Crystal; Space group; System; Theory; Frequency of the lowest Γ-point optical mode (negative values denote imaginary frequencies) [cm-1]
wurtz-stannite Ag2ZnSiS4; -; +2% (001) biaxial strain, out-of-plane dimension fixed; DFT (PBEsol); 37.92
La3Y3Zn3AlIn2; Imm2, #44; -; DFT (PBEsol); 35.05